Computed values

1. sapphire (Al<sub>2</sub>O<sub>3</sub>), interstitial W, charge +2, spin 1, about S6 symmetry, nucleus: O with 4 Al at 1.81 to 1.98 Å, 4.47 Å from the atom with the most spin, mean of 6 alike: DD-PBE0 on HSE06 geometries isotropic ¹⁷O HFCC -0.32 MHz, A<sub>dip</sub>(¹⁷O) (A∥ = A<sub>iso</sub> + 2A_dip) -0.17 MHz, quadrupolar coupling constant χ of oxygen-17 2.20 MHz, net spin within the atom's Voronoi cell 0.001 electrons
2. zircon-type HfSiO<sub>4</sub>, vanadium incorporated on the Hf sublattice, charge -2, spin 3/2, about C2v symmetry, nucleus: O with 1 Si at 1.59 Å and 1 Hf at 2.00 Å, 2.74 Å from the atom with the most spin, mean of 2 alike: DD-PBE0 on HSE06 geometries isotropic ¹⁷O HFCC -5.69 MHz, A<sub>dip</sub>(¹⁷O) (A∥ = A<sub>iso</sub> + 2A_dip) -0.96 MHz, quadrupolar coupling constant χ of oxygen-17 -3.72 MHz, net spin within the atom's Voronoi cell 0.021 electrons